the gas-phase reaction BiH2Cl → BiH2 + Cl was studied in a collision-limit estimate on r2SCAN-D4//PBE0-D3(BJ) (remark: not checked against measurements), where its upper bound on log10(k∞/s⁻¹) at 200 °C equals -16.9, its upper bound on log10(k∞/s⁻¹) at 300 °C equals -11.2 and its upper bound on log10(k∞/s⁻¹) at 400 °C equals -7.2.

Within a collision-limit estimate on ωB97M-V//PBE0-D3(BJ), the gas-phase reaction Ga(dmp)3 → Ga(dmp)2 + dmp (dmp: 3-dimethylaminopropyl) (remark: not checked against measurements) is found to have an upper bound on log10(k∞/s⁻¹) at 200 °C of -13.2, an upper bound on log10(k∞/s⁻¹) at 300 °C of -7.0 and an upper bound on log10(k∞/s⁻¹) at 400 °C of -2.7.

the gas-phase reaction Pt(CO)3(PMe3) → Pt(CO)2(PMe3) + CO was studied in a collision-limit estimate on r2SCAN-D4//PBE0-D3(BJ) (remark: not checked against measurements), where its upper bound on log10(k∞/s⁻¹) at 200 °C equals 8.9, its upper bound on log10(k∞/s⁻¹) at 300 °C equals 10.6 and its upper bound on log10(k∞/s⁻¹) at 400 °C equals 11.8.

the gas-phase reaction TaF4(OtBu) → TaF3(OtBu) + F was studied in a collision-limit estimate on ωB97M-V//PBE0-D3(BJ) (remark: not checked against measurements), where its upper bound on log10(k∞/s⁻¹) at 200 °C equals -46.3, its upper bound on log10(k∞/s⁻¹) at 300 °C equals -35.0 and its upper bound on log10(k∞/s⁻¹) at 400 °C equals -27.1.